Computed values

clean (101̄0) surface of wurtzite ZnO, surface Zn atom (bonded to 3 O, and to O of the adsorbate; level with the adsorbate-free surface's top heavy atom) beside the adsorbed product of the step AlMe2(OiPr) → AlMe(OiPr)* + Me*, coverage 0.75 per nm² by PBEsol ΔSCF on r²SCAN+rVV10 geometries (remark: its lab check passed, but had no case like this; its calibration, in a metal, may not carry over; the product may have lower forms) -> BE(Zn 2p3/2) relative to E_vac of the surface prior to adsorption (single-line experimental calibration) 1026.18 eV